First-principles data

With PBE+D3(BJ), we obtain for WMo3S8 in P-6m2 (remark: without LO-TO splitting) an ω_max(Γ) of 468 cm⁻¹. Calculations on PbTaSe₂ in No. 187 with DFT (PBE) yield an electronic DOS in a window of about ±0.2 eV centered on the Fermi energy of 0.414 states/eV per atom and an average vF of 5.077 10⁵ m/s. With DFT (PBEsol), we obtain for Zn₃MgO₄ in No. 156 (under biaxial strain of +2% in the (0001) plane) (remark: without LO-TO splitting) an ω_max(Γ) of 565 cm⁻¹. With DFT-LDA, we obtain for Ga in Cmce (remark: doubtful) an average vF of 7.834 10⁵ m/s. With SevenNet-l3i5 (machine-learned potential), we obtain for Ag₃Pt in No. 221 (under biaxial strain of +0.75% in the (001) plane) (remark: without LO-TO splitting) an ω_max(Γ) of 165 cm⁻¹. With r2SCAN meta-GGA, we obtain for Ti₂ZrHfO₈ in No. 89 (-4.5% [110] uniaxial strain) a computed electronic band gap of 3.26 eV. Calculations on NiCoWMn in No. 69 (under biaxial strain of -1.5% in the (001) plane) with DFT-LDA yield an a of 4.867 Å, a b-axis lattice constant of 7.229 Å, a cell parameter along the c axis of 10.01 Å, a volumetric mass density of 13.44 g cm⁻³, a mean nearest-neighbour distance of 2.404 Å and a shortest center-to-vertex distance in the W coordination polyhedron of 2.445 Å. With MACE-MPA-0 (machine-learned potential), we obtain for Hf₂LaNaO₆ in No. 38 (under 4 GPa) an atomic volume of 13.6 Å3/atom. Calculations on Pb₂LuAsS₆ in No. 123 with DFT (PBE) yield an atomic volume of 25.3 Å3/atom. With optB88-vdW, we obtain for PtS₂ (platinum disulfide) in No. 164 (remark: doubtful: it relaxed to a cell whose proportions differ from the given one's by over 8%) a computed minimum direct band gap of 0.893 eV. Calculations on Sn₃CdO₄ in No. 8 with DFT (PBE) (remark: doubtful) yield an electron effective mass m* of 0.53 m₀. With DFT-LDA, we obtain for cubic Sn₃Y an average vF of 7.050 10⁵ m/s. Calculations on Ru3HgC in Pm-3m (-3% uniaxial strain along [110]) with PET-OMat-S (machine-learned potential) yield an E_strained − E_unstrained of 11.46 meV/atom and a uniaxial normal stress (compression negative) of -9.038 GPa. Calculations on L12 Cu₃Au in No. 221 with DFT (PBE) yield an electronic DOS in a window of about ±0.2 eV centered on the Fermi energy of 0.313 states/eV per atom and an average vF of 8.536 10⁵ m/s. Calculations on w-boron nitride with GW (G₀W₀@PBE) yield a computed electronic band gap of 6.72 eV. Experimentally, BN (hexagonal, P63/mmc) has a band gap of 6.4 eV (approximate). Calculations on α-alumina (under 10 GPa) with DFT (PBEsol) yield a frequency of the lowest Γ-point optical mode (negative values denote imaginary frequencies) of 319.8 cm⁻¹ and an average high-frequency dielectric constant of 3.223. When Al2O3 (R-3c) at ambient pressure is measured, the electronic permittivity is 3.1 (single crystal, 300 K).